{"formula": "ordered Ge0.75Si0.25", "sg": "Pmma, No. 51", "xc": "SevenNet-l3i5 (machine-learned potential)", "ΔEf [eV/atom]": 0.00}